Computed values

- AuIn$_2$Pd(10$\bar{1}$0) surface (P$\bar{3}$m1), 3.6 Å slab: HSE06 (remark: doubtful: it includes the strain energy of another functional's geometry) surface energy 0.8 J/m²
- dihafnium silicide, thin film exposing the (100) face, ca. 10 Å thick, outermost hafnium exchanged for titanium: r2SCAN work function 3.0 eV
- NpAsTe (P4/nmm), (100) surface, 8.1 Å film: PBEsol magnetic moment 1.2 μB per atom
- SiSn (Pmna), (100) surface, 8.3 Å film, hydrogen-capped: HSE06 electron affinity 3.6 eV